Calculations on a Ga atom (bonded to 5 O; to 4 O without the defect; 3.61 Å from the defect) at interstitial H (charge -1; as a hydroxyl; nearest metals Ga at 2.4 Å, Ga at 2.4 Å, Ga at 2.8 Å, Ga at 3.0 Å and Ga at 3.3 Å) in amorphous-phase Ga2O3 with r2SCAN (remark: such values missed their lab check; a learned potential made the glass; metals trap two of the electrons, and in HSE06 such forms are almost never as stable as charge +1; includes a lasting rearrangement of the glass) yield a gallium-71 quadrupolar coupling C_Q of 12.5 MHz and an electric-field-gradient (EFG) asymmetry η of 0.58.
Calculations on a Ga atom (neighbours O at 1.87, 1.91, 2.00 and 2.09 Å; H at 1.59 Å; nearest metal Ga at 3.01 Å; 1.59 Å from the defect) at an O vacancy holding two H (charge 0; as two H on metals; the missing O was bonded to 1 In and 3 Ga; nearest metals Ga at 2.1 Å, Ga at 2.1 Å, In at 2.3 Å, Ga at 2.8 Å and In at 3.5 Å) in amorphous In-Ga oxide (In:Ga = 1:5) with r2SCAN (remark: such values missed their lab check; a learned potential made the glass) yield a gallium-71 quadrupolar coupling C_Q of -26.2 MHz and an electric-field-gradient (EFG) asymmetry η of 0.11.
With HSE06 on r²SCAN geometries, we obtain for a Ga atom (bonded to 5 O at 1.87 to 2.06 Å) in reduced-density amorphous InGaZnO4 (ρ = 5.53 g cm⁻³) (quenched, defect-free, sample ID 1) (remark: such values missed their lab check; a learned potential made the glass; the sign means little, as η is near 1) a gallium-71 quadrupolar coupling C_Q of 17.2 MHz.
With r2SCAN, we obtain for a Ga atom (bonded to 4 O; 2.78 Å from the defect) at an O vacancy (charge +2; the missing O was bonded to 1 Ga and 2 Zn; nearest metals Zn at 2.4 Å, Zn at 2.6 Å, Ga at 2.8 Å, Ga at 3.4 Å and Ga at 3.4 Å) in amorphous multicomponent oxide with In, Ga and Zn cations in a mole ratio of 1:3:2 (remark: such values missed their lab check; a learned potential made the glass) a gallium-71 quadrupolar coupling C_Q of 32.5 MHz and an electric-field-gradient (EFG) asymmetry η of 0.76.
Calculations on a Ga atom (neighbours O at 1.81, 1.82, 1.86 and 2.00 Å; nearest metal Ga at 3.14 Å; 2.42 Å from the defect) at interstitial H (charge +1; as a hydroxyl; nearest metals Ga at 2.4 Å, Zn at 2.8 Å, In at 2.8 Å, In at 3.4 Å and In at 3.5 Å) in amorphous In-Ga-Zn oxide (In:Ga:Zn = 2:3:1) with HSE06 on r²SCAN geometries (remark: such values missed their lab check; a learned potential made the glass) yield a gallium-71 quadrupolar coupling C_Q of 26.2 MHz and an electric-field-gradient (EFG) asymmetry η of 0.15.
With LAK on r²SCAN geometries, we obtain for a Ga atom (bonded to 5 O; to 6 O without the defect; 3.37 Å from the defect) at an O vacancy holding one H (charge -1; as H on metal; the missing O was bonded to 3 In and 1 Ga; nearest metals In at 2.0 Å, Ga at 2.1 Å, In at 2.2 Å, In at 2.4 Å and Ga at 3.2 Å) in amorphous In-Ga oxide (In:Ga = 1:1) (remark: such values missed their lab check; a learned potential made the glass; it may ionize in a larger cell; metals trap two of the electrons, and in HSE06 such forms are almost never as stable as charge +1) a gallium-71 quadrupolar coupling C_Q of 16.9 MHz.
With HSE06 on r²SCAN geometries, we obtain for a Ga atom (bonded to 5 O; 3.59 Å from the defect) at interstitial H (charge +1; as a hydroxyl; nearest metals Ga at 2.5 Å, Zn at 2.6 Å, Ga at 2.8 Å, Ga at 3.4 Å and Zn at 3.5 Å) in a-GaZnO (Ga:Zn = 5:1) (remark: such values missed their lab check; a learned potential made the glass; includes a lasting rearrangement of the glass; the sign means little, as η is near 1) a gallium-71 quadrupolar coupling C_Q of 20.0 MHz.
With LAK on r²SCAN geometries, we obtain for a Ga atom (bonded to 4 O; 2.71 Å from the defect) at interstitial H (charge +1; as a hydroxyl; nearest metals Ga at 2.2 Å, Zn at 2.4 Å, Zn at 2.5 Å, Zn at 2.6 Å and Ga at 2.7 Å) in a-GaZnO (Ga:Zn = 1:1) (remark: such values missed their lab check; a learned potential made the glass) a gallium-71 quadrupolar coupling C_Q of 11.3 MHz.
With LAK on r²SCAN geometries, we obtain for a Ga atom (bonded to 4 O; 3.96 Å from the defect) (the higher in coupling of 2 such) at an O vacancy holding two H (charge 0; as two H on metals; the missing O was bonded to 3 In and 1 Zn; nearest metals In at 2.1 Å, Zn at 2.3 Å, In at 2.5 Å, In at 2.6 Å and Zn at 3.4 Å) in amorphous multicomponent oxide with In, Ga and Zn cations in a mole ratio of 1:1:2 (remark: such values missed their lab check; a learned potential made the glass; includes a lasting rearrangement of the glass) a gallium-71 quadrupolar coupling C_Q of -13.6 MHz.
Calculations on a Ga atom (with a share of the trapped electrons; neighbours O at 1.84, 1.86 and 1.94 Å; nearest metal Ga at 2.47 Å; 2.68 Å from the defect) at an O vacancy holding one H (charge -1; as H on metal; the missing O was bonded to 1 In, 1 Ga and 2 Zn; nearest metals In at 1.8 Å, Zn at 2.0 Å, Zn at 2.3 Å, Ga at 2.7 Å and Ga at 3.5 Å) in amorphous multicomponent oxide with In, Ga and Zn cations in a mole ratio of 2:1:1 with r2SCAN (remark: such values missed their lab check; a learned potential made the glass; it may ionize in a larger cell; metals trap two of the electrons, and in HSE06 such forms are almost never as stable as charge +1) yield a gallium-71 quadrupolar coupling C_Q of 24.0 MHz and an electric-field-gradient (EFG) asymmetry η of 0.33.
Calculations on a Ga atom (bonded to 4 O at 1.85 to 1.90 Å) (the lower in coupling of 2 such) in amorphous multicomponent oxide with In, Ga and Zn cations in a mole ratio of 2:2:1 (quenched, defect-free, sample ID 7) with r2SCAN (remark: such values missed their lab check; a learned potential made the glass) yield a gallium-71 quadrupolar coupling C_Q of 11.0 MHz and an electric-field-gradient (EFG) asymmetry η of 0.69.
With r2SCAN, we obtain for a Ga atom (bonded to 4 O; 3.93 Å from the defect) at an O vacancy (charge 0; the missing O was bonded to 1 In, 1 Ga and 1 Zn; nearest metals In at 1.1 Å, Zn at 1.8 Å, Ga at 2.9 Å, Zn at 3.1 Å and Zn at 3.3 Å) in amorphous In-Ga-Zn oxide (In:Ga:Zn = 1:1:4) (remark: such values missed their lab check; a learned potential made the glass) a gallium-71 quadrupolar coupling C_Q of -15.0 MHz and an electric-field-gradient (EFG) asymmetry η of 0.60.
With r²SCAN with semicore states, we obtain for a Ga atom (bonded to 4 O at 1.82 to 1.85 Å) in amorphous multicomponent oxide with In, Ga and Zn cations in a mole ratio of 1:2:1 (quenched, defect-free, sample ID 2) (remark: such values missed their lab check; a learned potential made the glass) a gallium-71 quadrupolar coupling C_Q of -6.3 MHz.